Computed values

formula	space group	case	theory	remark	result
clean AlN(101̄0) surface	-	surface N atom (bonded to 3 Al, and to Hf of the adsorbate; 0.2 Å above the adsorbate-free surface's top heavy atom) beside adsorbed HfCp(NMe2)3 (with a ligand detached from its metal), coverage 0.59 × 10¹⁴ cm⁻²	HSE06 ΔSCF on r2SCAN+rVV10 geometries	its lab check passed, but had no case like this; partly dissociated, with a bond stretched by over 18%; at best metastable, as a reacted form is lower	N 1s binding energy shift relative to the substrate peak 0.15 eV
the gas-phase ligand exchange MoH2(O)Cl2 + AlH3 → MoH3(O)Cl + AlH2Cl	-	-	PBE0-D3(BJ)//ωB97X-D3(BJ)	not checked against measurements	enthalpy of reaction at 298 K -72.5 kJ mol⁻¹
Al substitution for Si at the (111) TB in MnP-type NiSi	-	areal solute density 1/1.14 nm⁻²	r²SCAN	not checked against measurements	segregation energy at the most stable site, relative to a substitutional site in bulk NiSi (negative = favorable segregation) 0.08 eV
a-In–Ga–Zn–O with cation ratio In:Ga:Zn = 3:2:1	-	O atom (bonded to 3 In at 2.06 to 2.23 Å), quenched structure 8, no defects	r²SCAN	such values missed their lab check; a learned potential made the glass	¹⁷O QCC (C_Q) 5.85 MHz; quadrupole asymmetry parameter η 0.18
cubic RuSi	Pm3̄m	Ir-for-Ru substitution, element-rich limits at μ_i = μ_i(pure element) or where a vacancy formation energy reaches zero, other compounds neglected	r²SCAN	not checked against measurements	defect formation energy of dissolved Ir, Ru-rich chemical potentials, bulk Ir reference -0.47 eV; defect formation energy of dissolved Ir, Si-rich chemical potentials, bulk Ir reference -0.74 eV
Ge(100)(2×1)-I, one I atop each dimer atom	-	etch step (*Ge)2(*GeI)GeI + Br(g) → (*Ge)2GeIBr + *GeI• (Br• breaking the Ge-Ge dimer bond), 1.28 nm² surface cell	r2SCAN+rVV10	the radical is already chemically bound; without the halogen atom's spin-orbit coupling	zero-point energy change upon adsorption prior to reaction 0.01 eV
hexafluorobutadiene adsorbed on α-cristobalite SiO2(101) with 4.9 F per nm²	-	coverage 0.61 per nm², intact	rev-vdW-DF2//r2SCAN+rVV10	not checked against measurements	E_ad (negative values indicate attraction to the surface) -0.34 eV
the reaction Ni(CO)* → Ni* + CO* on Al/Ni-terminated NiAl(110) precovered with 4.3 Al(CH3) per nm²	-	0.94 nm² cell	optB88-vdW//rev-vdW-DF2	the same calculation in rev-vdW-DF2 missed its lab check on clean surfaces' barriers; the barrier may be too high, as the path starts above the reactants' lowest state	E_TS − E_IS, with the adsorbed reactant as initial state 1.86 eV; reverse reaction barrier with respect to separately adsorbed products 1.25 eV; E_TS(covered) − E_TS(clean), both relative to the gas phase -0.52 eV
initially bare amorphous InGaZnO4, then modified (added HCl: 6.0 per nm²)	-	recoil ejection of GaCl from the surface, kick along the outward normal to the group GaCl as a whole with ligands that it shared with its neighbours, which has 4 Ga-O and 1 Cl-Zn bonds to the surface and whose Ga lies 3.52 Å below the highest atom, 1.16 nm² cell at 0 K, one trajectory after a recoil of 14.28 eV, the departing fragment being the kicked atoms with any ligands that hung on them, less any that have broken away	r2SCAN molecular dynamics	may be off, as the trajectory didn't conserve energy well; a learned potential made the glass	inward force on the departing fragment at 10.3 fs 4.06 eV/Å; inward force on the departing fragment at 20.8 fs 4.99 eV/Å; inward force on the departing fragment at 32.8 fs 5.23 eV/Å; inward force on the departing fragment at 47.8 fs 4.36 eV/Å; inward force on the departing fragment at 64.3 fs 1.55 eV/Å; inward force on the departing fragment at 83.8 fs 2.26 eV/Å
a bilayer of ZrSSe (S-Zr-Se from the bottom) on ZrSe2 midway between AbC AcB and AbC BaC stacking	-	sites lettered from the bottom, anions in capitals, strained to a common lattice	optB86b-vdW	not checked against measurements	electrostatic potential jump from the vacuum below to the vacuum above -42.4 mV
bare Mo(110)	-	C atom (bonded to 2 H, C and Si) of intact adsorbed Si(nPr)(OMe)3, coverage 0.65 per nm²	RPBE ΔSCF on r2SCAN+rVV10 geometries	its lab check passed, but had no case like this; at best metastable, as a reacted form is lower; the hole is probably overscreened in this small cell; a charge-transfer final state, so the main line may lie higher	C 1s core-level binding energy relative to E_F (calibrated against one experimental peak) 285.93 eV
hydroxylated wz-ZnO(0001) (5.6 μ-OH nm⁻²)	-	surface O atom (bonded to H and Zn, and to Sn of the adsorbate; 0.7 Å above the adsorbate-free surface's top heavy atom) beside the adsorbed product of the step O-H* + SnI4 → O-SnI3* + HI, coverage 0.92 × 10¹⁴ cm⁻²	HSE06 ΔSCF on r2SCAN+rVV10 geometries	its lab check passed, but had no case like this; the slab has an unscreened polarization field; the slab's own field lowers the top's lines by roughly 0.2 eV against the substrate's; the product may have lower forms	binding energy E_b of the oxygen 1s level with respect to the vacuum level of the surface without adsorbates (calibrated to one measured line) 535.54 eV; O 1s binding energy shift relative to the substrate peak 2.43 eV